Simulation summary

## cubic AlB3P4 [P-43m], uniaxial [111] strain of +4.5%
HSE06 hybrid DFT results
calculated band gap: 1.29 eV

## trigonal AuCuSbBi [P3m1]
r2SCAN meta-GGA results
calculated band gap: 0.00 eV